Calculated properties

We ran r2SCAN ΔSCF on the B_Si–Va_Si complex in Si-I (charge +1, atom: Si with 1 B at 2.04 Å and 3 Si at 2.38 to 2.39 Å, 2.0 Å from the defect) (remark: such values missed their lab check; one k-point can split like atoms by about 0.3 eV; the frozen core may make Si's shifts 10 to 20% too large) and found that its binding-energy shift of the Si 2p photoemission peak from its position in the defect-free material is 0.22 eV, its initial-state component of the silicon 2p XPS chemical shift, referenced to the defect-free host is 0.18 eV and its core-hole screening component of the silicon 2p XPS chemical shift vs. the defect-free crystal is 0.04 eV.
We ran PBEsol ΔSCF on HSE06 geometries on a Si atom (bonded to 3 O at 1.62 to 1.63 Å and 1 Si at 2.46 Å; 1.3 Å from the defect's centre; 4.5 Å into the amorphous SiO2 from the interface) at an O vacancy (charge 0; 4.0 Å into the amorphous SiO2 from the interface) in a stack of SiO2/4H-SiC(11-20) stack (remark: atoms' shifts narrowly missed their lab check; one small model of the interface; the frozen core made Si's shifts 12% too large in test molecules; includes this model's interface dipole) and found that its EB(Si 2p) − ⟨EB⟩(Si 2p inside defect-free 4H-SiC) is 1.69 eV, its Si 2p initial-state shift with respect to the average binding energy in the interior of the 4H-SiC without the defect is 0.62 eV and its screening contribution to the Si 2p binding-energy shift, referenced to the average peak position inside the 4H-SiC without the defect is 1.07 eV.
When a Si atom (bonded to 2 O at 1.64 to 1.68 Å and 2 Si at 2.35 to 2.37 Å; 2.4 Å from the defect's centre; 0.9 Å into the Si from the interface) at a Si vacancy (charge 0; 1.0 Å into the Si from the interface) in a stack of Si(110) with an overlayer of SiO2 is calculated with HSE06 ΔSCF (remark: atoms' shifts narrowly missed their lab check; one small model of the interface; atoms move off their sites; the frozen core made Si's shifts 12% too large in test molecules), the ΔBE (Si 2p, same atom, with defect minus without) is 1.03 eV.
When a Si atom (bonded to 1 F at 1.58 Å and 3 O at 1.58 to 1.66 Å; bonded to the added F; 1.5 Å into the amorphous SiO2 from the interface) at an O vacancy with added F (charge +1; 2.1 Å into the amorphous SiO2 from the interface) in a stack of amorphous SiO2 on amorphous InGaZnO4 is calculated with PBEsol ΔSCF on HSE06 geometries (remark: atoms' shifts narrowly missed their lab check; one small model of the interface; includes a wider rearrangement of the stack; atoms move off their sites; the frozen core made Si's shifts 12% too large in test molecules), the ΔBE (Si 2p, same atom, with defect minus without) is 0.66 eV, the initial-state part of the defect-induced Si 2p BE shift (same atom, with vs. without the defect) is 0.58 eV and the final-state contribution to the Si 2p core-level shift relative to the same atom without the defect is 0.08 eV.
When the Sn_Ge–H_i complex in zinc blende SiGe (an ordered alloy, charge -1, atom: Si with 1 H at 1.60 Å, 3 Ge at 2.38 Å and 1 Sn at 2.72 Å, 1.6 Å from the defect) is calculated with PBEsol ΔSCF on r2SCAN geometries (remark: such values missed their lab check; one k-point can split like atoms by about 0.3 eV; the frozen core may make Si's shifts 10 to 20% too large; it gave Si-H's shift the wrong sign), the binding-energy shift of the Si 2p photoemission peak from its position in the defect-free material is -0.50 eV.
When a Si atom (bonded to 1 O at 1.72 Å and 2 Si at 2.40 Å; 0.0 Å from the defect's centre; 0.2 Å into the Si from the Si/SiO2 interface at the channel's upper face) at a Si dangling bond (backed by two Si and one O) (charge -1; 0.2 Å into the Si from the Si/SiO2 interface at the channel's upper face) in a stack of HfO2/SiO2 on Si(001) (model 2) is calculated with PBEsol ΔSCF on HSE06 geometries (remark: atoms' shifts narrowly missed their lab check; one small model of the interface; the frozen core made Si's shifts 12% too large in test molecules), the BE(Si 2p) − mean BE(Si 2p inside defect-free Si) is -0.41 eV, the initial-state component of the Si 2p binding-energy shift, referenced to the average peak position inside the pristine silicon is -0.69 eV and the final-state contribution to the Si 2p core-level shift relative to the mean line inside defect-free Si is 0.28 eV.
We ran HSE06 ΔSCF on r2SCAN geometries on an Al_Si center in sinoite (Si2N2O) (charge -1, atom: Si with 1 O at 1.58 Å and 3 N at 1.73 to 1.74 Å, 3.1 Å from the defect) (remark: such values missed their lab check; the frozen core may make Si's shifts 10 to 20% too large) and found that its binding-energy shift of the Si 2p photoemission peak from its position in the defect-free material is -1.00 eV.
We ran PBEsol ΔSCF on r2SCAN geometries on the C_Si–Va_O complex in quartz (SiO2) (space group P3221, trigonal) (charge -2, atom: Si with 3 O at 1.66 to 1.71 Å and 1 C at 1.82 Å, 1.3 Å from the defect) (remark: such values missed their lab check; the frozen core may make Si's shifts 10 to 20% too large) and found that its binding-energy shift of the Si 2p photoemission peak from its position in the defect-free material is -3.15 eV.